First-principles data

Formula & Space group & Functional & Remark & Energy of formation [eV per atom] \\
\hline
Ti2MoSn & Cmcm & r²SCAN+SOC & - & -0.4 \\
SrLa & P-3m1 & PET-OMAD-S (machine-learned potential) & - & 0.1 \\
LiO2Cl & Cmcm & SevenNet-l3i5 (machine-learned potential) & - & -0.7 \\
barium zirconium tin oxide (Ba2ZrSnO6) & P4/mmm & GGA-PBEsol & - & -2.9 \\
HgZn3SeTe3 & Pmm2 & WC & doubtful: it includes the strain energy of another functional's geometry & -0.4 \\
ZrTa2Pd3Zn6 & Imm2 & TM & doubtful: it includes the strain energy of another functional's geometry & -0.2 \\
Ag2MgSiS4 & Pmn21 & r²SCAN & - & -0.8 \\
ZrNiAuAl & P-3m1 & PET-OMat-S (machine-learned potential) & - & -0.6 \\
RbTlPdF3Br & Pm & GGA-PBEsol & - & -1.6 \\
chalcopyrite GaCuS2 & I-42d & HSE & - & -0.7 \\
PbSn4GeSi2 & I-4 & r²SCAN & - & 0.1 \\
barium iron silver oxide (Ba2FeAgO6) & Fm-3m & r²SCAN & not the ground state & -1.7 \\